compound	symmetry	functional	bulk modulus K [GPa]
cubic TiSb	P2<sub>1</sub>3	r²SCAN	111